First-principles data

- zinc blende InP(110) slab, t_film = 22.8 Å: Vashishta (force field) γ_surf 0.60 J m⁻²; vs experiment: surface energy = 0.86 J/m² (single crystal, (110) face, indentation bend fracture)
- monoclinic FeCo2Ni2(100) slab (C2/m, monoclinic), t_film = 14.2 Å: MEAM (force field) γ_surf 2.06 J m⁻²